{"compound": "Ta2O5", "space_group": "Cmmm, No. 65", "system": "(001)-plane biaxial strain: +1%", "method": "AM05", "remark": "doubtful", "mean electron effective mass [electron masses]": 0.40}
{"compound": "AlGaIn2O6", "space_group": "P-6m2, No. 187", "system": "uniaxial strain ε = -0.8% along [0001]", "method": "PBE", "mean electron effective mass [electron masses]": 0.22}
{"compound": "Ti2CaBaO6", "space_group": "P4/mmm, No. 123", "system": "+1% strain along the [110] axis, no transverse cell relaxation", "method": "PBEsol", "mean electron effective mass [electron masses]": 0.56}
{"compound": "Cu2InAlO4", "space_group": "P-3m1", "method": "PBE", "mean electron effective mass [electron masses]": 0.51}
{"compound": "Hf3Na2Cl8", "space_group": "R3m, No. 160", "system": "(11-20)-plane biaxial strain: +4.5%", "method": "r2SCAN", "mean electron effective mass [electron masses]": 1.11}
{"compound": "ordered AlP0.5As0.5", "space_group": "P3m1, No. 156", "system": "uniaxial strain ε = +2% along [0001]", "method": "r2SCAN+D3(BJ)", "mean electron effective mass [electron masses]": 0.32}
{"compound": "CuThNaS3", "space_group": "Cmcm, No. 63", "method": "r2SCAN", "mean electron effective mass [electron masses]": 1.14}
{"compound": "Pt2Sn2S7Se", "space_group": "Cm, No. 8", "system": "uniaxial strain ε = -1.5% along [100]", "method": "r2SCAN+rVV10", "mean electron effective mass [electron masses]": 0.49}